Calculated properties

- PNO$_5$ [No. 4]: r2SCAN+rVV10 density 2.53 g/cm³, energy above competing phases 17 meV/atom, cohesive energy 4.40 eV/atom